DFT results

| crystal | case | method | remark | isotropic part of the ¹³⁹La hyperfine tensor [MHz] | ¹³⁹La dipolar hyperfine term A_dip (A∥ = A_iso + 2A_dip) [MHz] |
|---|---|---|---|---|---|
| hexagonal La2O3 | complex formed by the H interstitial and a Hf atom occupying a La lattice site, charge -1, spin 1/2, about Cs symmetry, nucleus: La with 7 O at 2.39 to 2.93 Å, with the most spin, mean of 2 alike | DD-PBE0 on HSE06 geometries | hardly checked against measurements for such a metal; a lower, rearranged state exists; the cell is far too small for this state; the orbital term is left out, and may be large; the isotropic part lacks core polarization | 17.8 | 8.79 |